formula, case, method, remark, result
amorphous SiOCN network in which 11% of the atoms are hydrogen (simulation cell Si40O40N18C10H14), "reaction Si-O + CH3OH → Si-OCH3 + H-O of one molecule with one Si-O bond, once the molecule has reacted with one 1.63 Å bond between the attacked Si (bonded to 4 O) and the leaving O (bonded to 2 Si, bond angle 156°), selected for its low transition state", r²SCAN+rVV10, the glass is a bond-switching model, distance from the attacked Si to the leaving O 2.69 Å; distance from the attacked Si to the molecule's O 1.62 Å; distance from the molecule's O to the transferred H 3.37 Å; distance from the leaving O to the transferred H 0.97 Å
"Si28B6P4O75 glass (a borophosphosilicate with Si, B and P in the atomic proportions 14:3:2)", "reaction Si-O + CH3OH → Si-OCH3 + H-O of one molecule with one Si-O bond, product of attack on a representative 1.62 Å Si–O bond, attacked Si initially coordinated by 4 O, leaving O by 2 Si at 143° to that bond", r²SCAN+rVV10, the glass is a bond-switching model, distance from the attacked Si to the leaving O 3.59 Å; distance from the attacked Si to the molecule's O 1.63 Å; distance from the molecule's O to the transferred H 2.28 Å; distance from the leaving O to the transferred H 0.96 Å
TiSi2O6 in non-crystalline form, "reaction Si-O + H2O → Si-OH + H-O of one molecule with one Si-O bond, at one typical 1.61 Å bond of the attacked SiO4 unit, leaving O shared by 2 Si with a bond angle of 134°, molecule adjacent prior to reaction", r²SCAN+rVV10, a learned potential made the glass; other bonds change too, distance from the attacked Si to the leaving O 1.62 Å; distance from the attacked Si to the molecule's O 3.22 Å; distance from the molecule's O to the transferred H 0.98 Å; distance from the leaving O to the transferred H 2.71 Å
amorphous La2Si2O7, "reaction Si-O + HBr → Si-Br + H-O of one molecule with one Si-O bond, at one 1.66 Å bond picked as typical, with the attacked Si bonded to 4 O, and the leaving O to 2 Si at an angle of 118° to the bond, at the transition state", r²SCAN+rVV10, a learned potential made the glass; other bonds change too; the highest of 3 saddles; a higher saddle may lie on the way, distance from the attacked Si to the leaving O 1.66 Å; distance from the attacked Si to the molecule's Br 3.11 Å; distance from the molecule's Br to the transferred H 1.49 Å; distance from the leaving O to the transferred H 1.61 Å
MgSiO3 in non-crystalline form, "reaction Si-O + H2 → Si-H + H-O of one molecule with one Si-O bond, one Si–O site (1.56 Å) chosen for a low transition state, Si attacked and bonded to 4 O, O leaving and bonded to 1 Si and 1 Mg at 144° to the bond, measured in the product", r²SCAN+rVV10, a learned potential made the glass; the attacked bond doesn't fully break, distance from the attacked Si to the leaving O 1.72 Å; distance from the attacked Si to the molecule's attacking H 1.56 Å; distance from the molecule's attacking H to the transferred H 1.98 Å; distance from the leaving O to the transferred H 0.97 Å
organosilicate glass (SiCOH) with one methyl group to each Si (modelled as Si22C22O33H66), "reaction Si-O + H2S → Si-SH + H-O of one molecule with one Si-O bond, at one 1.64 Å bond picked for a low transition state, with the attacked Si bonded to 3 O and 1 C, and the leaving O to 2 Si at an angle of 127° to the bond, in the product", r²SCAN+rVV10, the glass is a bond-switching model, distance from the attacked Si to the leaving O 3.34 Å; distance from the attacked Si to the molecule's S 2.17 Å; distance from the molecule's S to the transferred H 2.16 Å; distance from the leaving O to the transferred H 0.98 Å
compacted amorphous SiO2, "reaction Si-O + H2 → Si-H + H-O of one molecule with one Si-O bond, pre-reaction complex, site: 1.65 Å Si–O bond selected for low product energy, Si coordinated by 4 O, leaving O by 2 Si, angle to the bond 124°", r²SCAN+rVV10, the glass is a bond-switching model, distance from the attacked Si to the leaving O 1.66 Å; distance from the attacked Si to the molecule's attacking H 3.80 Å; distance from the molecule's attacking H to the transferred H 0.74 Å; distance from the leaving O to the transferred H 3.03 Å
carbon-doped oxide (SiCOH) with one CH3 for every three Si (amorphous Si30C10O55H30 model), "reaction Si-O + CH3OH → Si-OCH3 + H-O of one molecule with one Si-O bond, at one typical 1.6 Å bond of the attacked SiO4 unit, leaving O shared by 2 Si with a bond angle of 147°, molecule adjacent prior to reaction", r²SCAN+rVV10, the glass is a bond-switching model, distance from the attacked Si to the leaving O 1.60 Å; distance from the attacked Si to the molecule's O 3.57 Å; distance from the molecule's O to the transferred H 0.97 Å; distance from the leaving O to the transferred H 2.56 Å